With optB88-vdW//rev-vdW-DF2, we obtain for C2H4 on Si-terminated RhSi(011) (MnP prototype, axes b < a < c) (remark: the same calculation in rev-vdW-DF2 missed its lab check on binding energies) a harmonic free energy of adsorption at 10 Pa and 200 °C of 0.19 eV, a harmonic free energy of adsorption at 10 Pa and 300 °C of 0.45 eV and a harmonic free energy of adsorption at 10 Pa and 400 °C of 0.70 eV.